First-principles data

Al2O3 on cation-terminated In0.5Ga0.5As(001), O atom (bonded to 3 Al at 1.77 to 1.92 Å; 5.5 Å from the defect's centre; 5.2 Å into the amorphous Al2O3 from the interface) at an O vacancy (charge 0; 5.8 Å into the amorphous Al2O3 from the interface) in a stack | HSE06 ΔSCF (remark: atoms' shifts narrowly missed their lab check; one small model of the interface; the alloy is an ordered stand-in; not converged with the cell's size) | O 1s chemical shift relative to the same atom in the absence of the defect: 0.23 eV
CH<sub>3</sub>I(ads) → CH<sub>3</sub>(ads) + I(ads) on ε-TaN(10-11) (N termination) | harmonic transition-state theory on rev-vdW-DF2 (remark: this method missed its lab check on barriers) | log10 of the forward rate constant in s⁻¹ at 200 °C: 7.9 | log10 of the forward rate constant in s⁻¹ at 300 °C: 8.7 | log10 of the forward rate constant in s⁻¹ at 400 °C: 9.3 | log10 of the reverse rate coefficient in s⁻¹ per surface site at 300 °C, for unit coverages of the reacting species: -10.2 | log10 of the fraction of gas-phase collisions with the surface that lead to reaction at 300 °C: 0.0
AlN(10-10), with one F on each top Al and one H on each top N, after replacing 4.3 N per nm² by 3 F each, reaction N(surface) + 3 HF(g) → 3 F(surface) + NH3(g), 0.93 nm² surface cell | RPBE//r²SCAN+rVV10 (remark: not checked against measurements; a rebuilt layer, which a real surface needn't reach) | coverage-averaged reaction energy, 0 → this coverage: -2.12 eV | average reaction energy from 3.2 per nm² to this coverage: -2.17 eV
AlCl3 adsorbed on amorphous SiO2 with 4.1 Si-CH3 per nm², coverage 0.69 per nm², intact | ωB97M-V//r²SCAN+rVV10 (remark: not checked against measurements; one small patch, and a learned potential made the glass) | binding energy relative to ½ Al<sub>2</sub>Cl<sub>6</sub> (negative = more stable than ½ Al<sub>2</sub>Cl<sub>6</sub>): -0.69 eV
HfO<sub>2</sub> in the polar orthorhombic Pca2_1 phase, (001)-oriented film, +2% biaxial strain | PBEsol (remark: not checked against measurements) | ⟨ε^S⟩, static relative permittivity: 24.8 | κ along the surface normal of the film (static, fixed strain): 24.2 | average ion-clamped dielectric constant ε<sub>∞</sub>: 5.13 | static dielectric constant for E ∥ a (long axis), clamped cell: 21.4 | static relative permittivity ε<sub>r</sub> along the b axis at constant strain: 28.8 | static dielectric tensor component ε<sub>33</sub> at fixed strain, with 3 along the polar axis c: 24.2
Al-doped 180° (010) domain wall (Al on the Zr site) in the polar orthorhombic Pca2_1 phase of ZrO<sub>2</sub>, defect at (0, 0, 0) of the nonpolar prototype cell, charge state -1, one per 54 Å² of a Pbca-type wall that reverses the tetragonal pattern and keeps polar-layer registry | LDA on r²SCAN+rVV10 geometries (remark: not checked against measurements; uncorrected for its images' field, which can attract the wall) | defect–domain-wall binding energy (positive = attractive): 0.012 eV | abs(E<sub>domain</sub> 1 − E<sub>domain</sub> 2) of the defect: 0.002 eV
SiH<sub>3</sub>SiH<sub>2</sub>SiH<sub>2</sub>* dissociation to SiH<sub>3</sub>SiH<sub>2</sub>* + SiH<sub>2</sub>* over the Ru/Si-terminated CsCl-type RuSi(110) slab | rev-vdW-DF2 (remark: the barrier may be too low, as DFT didn't follow the whole path) | Si–Si distance at the transition state (breaking bond): 3.94 angstrom | magnitude of the TS imaginary frequency with the slab atoms held fixed: 56 cm⁻¹ | net Bader charge of the adsorbate at the transition state: 0.64 e | ZPE difference between transition state and initial state: -0.04 eV
N occupying the oxygen site in amorphous 1:1:4 In-Ga-Zn oxide, O site, first shell in the undefected cell: 2 Ga at 1.84, 1.88 Å + 2 Zn at 2.02, 2.25 Å | DD-PBE0 (remark: a learned potential made the glass; not checked against measurements, and a related check on crystals missed; a single hole may be bound too weakly; one site in one model; includes a lasting rearrangement of the glass) | (0/-1) acceptor level below the conduction band: 1.39 eV | acceptor ionization energy (0/-1): 1.87 eV